DFT-LDA run on Hf3Zr3C4 (space group P3m1) (remark: doubtful: it includes the strain energy of another functional's geometry) finished: heat of formation = -0.79 eV atom⁻¹
GGA-PBEsol run on Ag5Ge2 (space group R-3m) finished: heat of formation = 0.13 eV atom⁻¹
MACE-MPA-0 (machine-learned potential) run on HfAg3C (space group Pm-3m) finished: heat of formation = 0.93 eV atom⁻¹
r2SCAN+rVV10 run on Pb2Si6C7Ge (space group P3m1) (remark: doubtful: it includes the strain energy of another functional's geometry) finished: heat of formation = 0.38 eV atom⁻¹
PET-MAD-S 1.6 (machine-learned potential) run on AlB3P4 (space group Imm2) (remark: doubtful: it includes the strain energy of another functional's geometry) finished: heat of formation = 0.15 eV atom⁻¹
PET-OMAD-S (machine-learned potential) run on sodium tetrasulfide (NaS2) (space group P-3m1) (remark: doubtful: it includes the strain energy of another functional's geometry) finished: heat of formation = 0.16 eV atom⁻¹; vs observed: NaS2 (I-42d): formation enthalpy = -206 kJ/mol (298 K)
GGA-PBEsol run on CdZnSi2O6 (space group R3) finished: heat of formation = -2.12 eV atom⁻¹
GGA-PBEsol run on C3Si7 (space group Imm2) finished: heat of formation = 0.15 eV atom⁻¹
GGA-PBE run on Ir2PtNiAl4 (space group Pm) finished: heat of formation = -0.79 eV atom⁻¹
PBE+U run on Cs2Mn2O3 (space group P21/c) finished: heat of formation = -1.62 eV atom⁻¹
GGA-PBE run on GeSnS3Se (space group P3m1) (remark: doubtful: it includes the strain energy of another functional's geometry) finished: heat of formation = -0.19 eV atom⁻¹
MACE-MPA-0 (machine-learned potential) run on Y2InGaO6 (space group P-3m1) finished: heat of formation = -2.45 eV atom⁻¹
GGA-PBE run on BaSrZrNbO6 (space group F-43m) (remark: doubtful: it includes the strain energy of another functional's geometry) finished: heat of formation = -3.01 eV atom⁻¹
LAK run on HfMoCSi (space group R3m) (remark: doubtful: it includes the strain energy of another functional's geometry) finished: heat of formation = -0.32 eV atom⁻¹
DFT-LDA run on La2ScNb (space group Pmm2) finished: heat of formation = 0.36 eV atom⁻¹
SevenNet-0 (machine-learned potential) run on InGa2AlO6 (space group R3) finished: heat of formation = -2.05 eV atom⁻¹